DFT results

formula & symmetry & system & method & remark & result \\
\hline
rock salt HfC & Fm$\bar{3}$m, #225 & point defect Cr$_\text{Hf}$, 1 of 16 replaced & r2SCAN & doubtful & cell spin magnetic moment 2.585 Bohr magnetons \\
KRhSe2 & P-3m1 & (10-10) surface, 9.9 Å film & GW (G0W0 from PBEsol) & - & theoretical min. direct gap 1.085 eV \\
Rb$_{2}$OsO$_{4}$ & I$\bar{4}$2m, #121 & (101) surface plane, t$_{film}$ = 5.1 Å & MS1 & doubtful: it includes the strain energy of another functional's geometry & E$_{surf}$ 0.1 J/m² \\
Tl$_{2}$HgGeTe$_{4}$ & I$\bar{4}$2m, #121 & (001) surface plane, t$_{film}$ = 10.5 Å & r2SCAN & - & average distance from each atom to its closest neighbor 2.861 Å; film thickness t from the outermost nuclear positions 9.760 Å; smallest interatomic separation 2.535 Å \\
PtB & P$\bar{3}$m1, #164 & (11$\bar{2}$0) surface plane, t$_{film}$ = 6.1 Å & r2SCAN+SOC & doubtful: it includes the strain energy of another functional's geometry & E$_{surf}$ 1.8 J/m² \\
Ba2Sr8Mg & C2/m & (110) surface, 12.1 Å film & PET-MAD-S 1.6 (machine-learned potential) & - & E$_{surf}$ 0.4 J/m² \\
Ba$_{2}$PtAl$_{2}$ & R$\bar{3}$m, #166 & - & PET-OMAD-S (machine-learned potential) & - & V/N 33 Å^3/atom \\
SrPdAl$_{3}$ & - & (100) surface slab, thickness ≈ 13 Å, Ga substituted for the outermost Al & HISS & - & WF 3.9 eV \\
Ru$_{2}$CuAl$_{3}$ & - & (010) surface slab, ~12 Å slab cut parallel to the {110} planes of the cubic parent structure & PBEsol+DMFT & - & largest persistent d-electron local moment in the paramagnet 0.091 Bohr magnetons; largest instantaneous d-shell magnetic moment 1.401 Bohr magnetons; mass enhancement factor 1.116 \\
Cd$_{2}$GeAs$_{4}$ & Pnma, #62 & point defect Li$_\text{Cd}$, 1 of 8 replaced & HSE06 & doubtful: it includes the strain energy of another functional's geometry & substitution energy -0.3 eV \\
Ru$_{3}$PtGa$_{4}$ & R$\bar{3}$m, #166 & - & SevenNet-l3i5 (machine-learned potential) & - & ΔE$_{f}$ -0.4 eV atom⁻¹ \\
Hf$_{4}$NbC$_{2}$N$_{3}$ & Cm, #8 & (010) surface plane, t$_{film}$ = 6.8 Å & HSE12s & - & WF 2.5 eV \\